{"compound": "cubic PtBa", "space_group": "Fm-3m", "method": "r2SCANh", "calculated band gap [eV]": 0.82}